Calculated properties

DD-PBE0 on HSE06 geometries run on α-quartz germanium dioxide in P3₁21, #152, V(Ge) center, charge -1, spin 1/2, about C1 symmetry, nucleus: Ge with 4 O at 1.74 to 1.77 Å, 1.77 Å from the atom with the most spin (remark: this charge is never the stable one) finished: CQ(⁷³Ge) = 6.81 MHz, integrated spin magnetization in the atom's Voronoi volume = -0.006 electrons